1. monoclinic Sn2SSe3 (C2/m, monoclinic), C2/m order with 46% unlike pairs: SevenNet-l3i5+D3(BJ) (machine-learned potential) formation enthalpy -0.3 eV atom⁻¹
2. cubic MgNi3O4 (Pm-3n, cubic): r²SCAN formation enthalpy -1.5 eV atom⁻¹
3. tetragonal PtCoGeSi (P4mm, tetragonal): RPA@r2SCAN formation enthalpy -0.2 eV atom⁻¹
4. orthorhombic Fe14AlGe (Cmmm, orthorhombic): GAM (remark: doubtful: it includes the strain energy of another functional's geometry) formation enthalpy 0.0 eV atom⁻¹
5. hexagonal WPt5 (P-62m, hexagonal): r2SCAN-L formation enthalpy -0.2 eV atom⁻¹
6. rhombohedral MgPbSSe (R3m, rhombohedral): LDA formation enthalpy -1.0 eV atom⁻¹
7. hexagonal Fe5Si (P-62m, hexagonal): r²SCAN (remark: doubtful: it includes the strain energy of another functional's geometry) formation enthalpy 0.2 eV atom⁻¹
8. trigonal PbHgZn2Se4 (P3m1, trigonal): r²SCAN formation enthalpy -0.5 eV atom⁻¹
9. CuCo4NiGa2 (R-3m): SevenNet-l3i5 (machine-learned potential) formation enthalpy -0.1 eV atom⁻¹
10. monoclinic C20H12I2N4O4 (Cc, monoclinic): PBEsol+D3 (remark: doubtful: it includes the strain energy of another functional's geometry) formation enthalpy -0.1 eV atom⁻¹
11. Ti2CoCu (P4/mmm): optB88-vdW formation enthalpy -0.2 eV atom⁻¹
12. RaIrPtSe6 (P312): rMS-RPBEl formation enthalpy -0.4 eV atom⁻¹